- Rh₅Ga₄Ge (space group P4/mmm): r2SCAN enthalpy of formation -0.63 eV/atom
- LaSi2P6 (space group Cmc21): r2SCAN enthalpy of formation -0.57 eV/atom
- Nb₂WRh (space group P4/mmm): r2SCAN enthalpy of formation -0.22 eV/atom
- CaTi₄Te₈ (space group R3̄m): r2SCAN+rVV10 enthalpy of formation -0.96 eV/atom